{"compound": "Sr₃(BO₃)₂", "space_group": "R3̄c, #167", "method": "r2SCAN+rVV10", "density [g/cm³]": 4.33, "energy above competing phases [meV/atom]": -87, "cohesive energy [eV/atom]": 6.38}
{"compound": "Mo₂Tc₂C₃", "space_group": "P6̄m2, #187", "method": "DFT-r2SCAN", "density [g/cm³]": 9.34, "energy above competing phases [meV/atom]": 22, "states at Fermi level [per eV per atom]": 0.30}
{"compound": "ordered In₀.₅Al₀.₅O", "space_group": "R3̄m, #166", "method": "r2SCANh", "density [g/cm³]": 6.22, "energy above competing phases [meV/atom]": 71}
{"compound": "Ca4TeS3", "space_group": "C2/m", "method": "r2SCAN+rVV10", "density [g/cm³]": 3.19, "energy above competing phases [meV/atom]": 50, "cohesive energy [eV/atom]": 4.87}
{"compound": "Sr₂CrWO₆ double perovskite", "space_group": "I4/m, #87", "method": "DFT-r2SCAN", "density [g/cm³]": 7.02, "cohesive energy [eV/atom]": 6.03, "states at Fermi level [per eV per atom]": 0.16}
{"compound": "ordered Ga₀.₂₅Al₀.₇₅N", "space_group": "I4̄2m, #121", "method": "DFT-r2SCAN", "density [g/cm³]": 4.03, "energy above competing phases [meV/atom]": 19, "cohesive energy [eV/atom]": 5.46}
{"compound": "CaAcRu₂Ge₂", "space_group": "Pmma, #51", "system": "no spin", "method": "DFT-r2SCAN", "density [g/cm³]": 7.56, "cohesive energy [eV/atom]": 4.94, "states at Fermi level [per eV per atom]": 0.507}
{"compound": "BiAlS3", "space_group": "Ama2", "method": "r2SCAN+rVV10", "density [g/cm³]": 4.30, "energy above competing phases [meV/atom]": 51, "cohesive energy [eV/atom]": 3.90}
{"compound": "HgIr2Se4", "space_group": "P2/m", "method": "DFT-r2SCAN", "density [g/cm³]": 8.69, "energy above competing phases [meV/atom]": 101, "cohesive energy [eV/atom]": 3.81}
{"compound": "Y2RuIr", "space_group": "Pmma", "method": "DFT-r2SCAN", "density [g/cm³]": 8.74, "energy above competing phases [meV/atom]": 133, "cohesive energy [eV/atom]": 5.93, "states at Fermi level [per eV per atom]": 0.61}
{"compound": "NaRhO₃", "space_group": "R3̄, #148", "method": "DFT-r2SCAN", "density [g/cm³]": 4.74, "energy above competing phases [meV/atom]": 34, "cohesive energy [eV/atom]": 4.10}
{"compound": "Y₁₃HfGe₇Se₇", "space_group": "R3, #146", "method": "DFT-HSE06", "density [g/cm³]": 5.79, "energy above competing phases [meV/atom]": 39}